Calculated properties

[r²SCAN] NdCoSi (I41md): rigidity modulus = 45 GPa, tensile modulus = 111 GPa
[HSE06] Ba1 N1 S4 V3 (#4) (remark: the magnetic order is undecided): largest local moment = 1.59 μB, volume magnetization μ_0M = 0.00 T
[r²SCAN+DMFT at 600 K with a fixed double counting] Co2 Cu3 Y1 (#51), double counting: fixed, bands: r2scan, kelvin: 600: spectral weight on magnetic ions normalised to the total at the poorer edge of the DMFT energy gap, assigned 0 if there is no gap or a broad band sets it = 0.00 %
[the learned potential PET-OMATPES, at its own relaxed structure and not DFT's] Ta7Fe7Al16 (Fm-3m): volume V after geometry optimisation with a machine-learned force field = 14.41 Å³ per atom, MLFF-predicted E_form after MLFF relaxation = -0.189 eV atom⁻¹, ΔE_MLIP vs. competing phases (all phases MLIP-relaxed) = 143 meV/atom
[r²SCAN+U] SrV4O9 (P4/n): ρ = 3.89 g/cm^3, decomposition energy (negative if stable) = 17 meV/atom
[r²SCAN] Fe2CuGe (P-3m1): volume per atom = 12.3 Å³ per atom
[PBEsol] In7 Si1 (#11): volume per atom = 25.7 Å³ per atom
[r²SCAN] B2 Be2 O5 (#4): ρ = 3.11 g/cm^3, decomposition energy (negative if stable) = 32 meV/atom, cohesive energy = 6.49 eV atom⁻¹
[r²SCAN+rVV10] Ag3 Co3 Sb4 (#6): largest local moment = 0.55 μB, volume magnetization μ_0M = 0.01 T, Fermi-level spin polarization magnitude = 5 %
[r²SCAN+rVV10] O7 Pd1 Ta2 (#15): volume per atom = 11.3 Å³ per atom
[r²SCAN+rVV10] BaSe (Cmcm): E_form = -2.28 eV atom⁻¹; vs experimental value: BaSe (Fm-3m): formation enthalpy = -89 kcal/mol (298.15 K)
[r²SCAN] Fe3 O6 Po1 Sr2 (#121): E_form = -2.03 eV atom⁻¹